compound  space group  theory  remark  result
BiOCl/GeH bilayer  -  r²SCAN+rVV10 with HSE06 band edges  this method failed a lab check: barrier for holes  hole barrier from the lower sheet into the upper 3.06 eV
Mo0.5W0.5Te2 on ZrS2  -  r²SCAN+rVV10 with HSE06 band edges  unreliable, as it has next to no gap; this method failed a lab check: barrier for holes  hole barrier from the lower sheet into the upper -1.87 eV
HfO2(110) (Pca2_1) with a Ca2Si(001) (Pnma) overlayer  -  r²SCAN+rVV10 with HSE06 band edges  -  valence offset (film less substrate) 5.08 eV; conduction offset (film less substrate) -0.287 eV
film of Na(110) (Im-3m) on Ba3GeO(010) (Pnma)  -  r²SCAN+rVV10 with HSE06 band edges  this method failed a lab check: a barrier's change between two metals on one substrate  electron barrier 0.261 eV; hole barrier 0.319 eV
P63/mmc Ta2AlC(0001) on Ima2 Ca2Al2O5(110)  -  r²SCAN+rVV10 with HSE06 band edges  this method failed a lab check: a barrier's change between two metals on one substrate  electron barrier 3.68 eV; hole barrier 1.61 eV
I4/mmm Mn2Au(001) on Pmn21 Ag3PS4(100), fit 2  -  r²SCAN+rVV10  this method failed a lab check: work of separation  work of separation 2.73 J/m²
MgSe2(100) (Pa-3) on top of Ge(100) (Fd-3m)  -  r²SCAN+rVV10  -  work of separation 0.911 J/m²; shortest distance across 2.33 Å; interface dipole 0.577 eV
Sb2Te3(0001) (R-3m) with a MgTiO3(0001) (R-3) overlayer  -  r²SCAN+rVV10 with HSE06 band edges  -  valence offset (film less substrate) -1.42 eV; conduction offset (film less substrate) 3.64 eV
film of IrO2(110) (P4_2/mnm) on SrO(100) (Fm-3m)  -  r²SCAN+rVV10 with HSE06 band edges  this method failed a lab check: a barrier's change between two metals on one substrate  electron barrier 3.32 eV; hole barrier 1.45 eV
Mg(0001) (P6_3/mmc) on top of Ge(111) (Fd-3m)  -  r²SCAN+rVV10  this method failed a lab check: work of separation  work of separation 1.57 J/m²
ScSi(001) (Cmcm) on top of Au(111) (Fm-3m)  -  r²SCAN+rVV10  -  work of separation 2.74 J/m²; shortest distance across 2.43 Å; contact potential -1.67 eV
trigonal Sb1 Te1  No. 164  r²SCAN+rVV10  -  magnetic moment 0.00 μB/atom
Li3NbO4(100) (I-43m) with a SrO(100) (Fm-3m) overlayer  -  r²SCAN+rVV10 with HSE06 band edges  -  valence offset (film less substrate) 0.563 eV; conduction offset (film less substrate) -0.146 eV
P-3m1 ZrS2(0001) on P63/mmc MoSe2(0001)  -  r²SCAN+rVV10  -  work of separation 0.275 J/m²; shortest distance across 3.49 Å; interface dipole 0.127 eV
Hf(0001) (P6_3/mmc) on top of CdSe(10-10) (P6_3mc)  -  r²SCAN+rVV10  this method failed a lab check: work of separation  work of separation 2.07 J/m²
NiAl(110)/1L-WSi2N4 junction  -  r²SCAN+rVV10 with HSE06 band edges  this method failed a lab check: a barrier's change between two contacts, against spectra  electron barrier 1.64 eV; hole barrier 1.05 eV
Ge(110) (Fd-3m) with an InGaAs2(112) (P-4m2) [zincblende (110)] overlayer, fit 3  -  r²SCAN+rVV10 with HSE06 band edges  -  valence offset (film less substrate) -0.452 eV; conduction offset (film less substrate) -0.564 eV
CdZnTe2(100) (P-4m2) [zincblende (110)] on top of CoF2(100) (P4_2/mnm)  -  r²SCAN+rVV10  -  work of separation 0.625 J/m²; shortest distance across 2.07 Å; interface dipole -0.631 eV
IrAs3(100) (Im-3) on top of SrTiO3(100) (Pm-3m)  -  r²SCAN+rVV10  -  work of separation 0.784 J/m²; shortest distance across 1.85 Å; interface dipole 3.61 eV
SrZnO2(001) (Pnma) with a RbErS2(0001) (R-3m) overlayer  -  r²SCAN+rVV10 with HSE06 band edges  4f levels left out  valence offset (film less substrate) 3.27 eV; conduction offset (film less substrate) 2.58 eV
PtTe/1L-antimonene junction  -  r²SCAN+rVV10  -  unrelaxed work of separation 0.400 J/m²; spacing 3.12 Å; work function of the contact 4.76 eV; change of vacuum level on adding the sheet -0.225 eV
P63/mmc LiNbO2(0001) on Pnma P2O5(100)  -  r²SCAN+rVV10  -  work of separation 0.358 J/m²; shortest distance across 1.88 Å; interface dipole -1.96 eV
Sn(110) (I4_1/amd) on top of Rh(111) (Fm-3m), fit 4  -  r²SCAN+rVV10  -  work of separation 3.22 J/m²; shortest distance across 2.56 Å; contact potential -0.672 eV
Fm-3m LiH(100) on R3m MoS2(0001)  -  r²SCAN+rVV10  -  work of separation 0.345 J/m²; shortest distance across 2.79 Å; interface dipole -0.170 eV
TcTi/amorphous ZrO2  -  r2SCAN  a learned potential made the glass  work function of the parted electrode 3.72 eV; unrelaxed work of separation 3.62 J/m²
Fe(110) bonded to HfO2(111) (baddeleyite structure)  -  r²SCAN+rVV10  -  spacing 1.38 Å
chalcopyrite MgSnAs2  I-42d  an optimally tuned hybrid with spin-orbit coupling  -  calculated band gap 1.28 eV
GaAs(110) (F-43m) on top of Bi2Al4O9(010) (Pbam)  -  r²SCAN+rVV10  -  work of separation 0.433 J/m²; shortest distance across 1.92 Å; interface dipole 1.27 eV
AlInN2(010) (Pmc2_1) [wurtzite (10-10)] on top of ZnO(0001)B (P6_3mc), fit 4  -  r²SCAN+rVV10  -  work of separation 2.39 J/m²; shortest distance across 1.89 Å; interface dipole 0.351 eV
P63/mmc Hf(0001) on P21/m MoTe2(001)  -  r²SCAN+rVV10  -  work of separation 1.76 J/m²; shortest distance across 2.74 Å; contact potential -0.0634 eV
P21/c Ba3As14(010) on R-3m B(11-20)  -  r²SCAN+rVV10  -  work of separation 1.40 J/m²; shortest distance across 2.08 Å; interface dipole 0.730 eV
Cr2AlC(0001) (P6_3/mmc) on top of InF3(0001) (R-3c)  -  r²SCAN+rVV10  this method failed a lab check: work of separation  work of separation 2.27 J/m²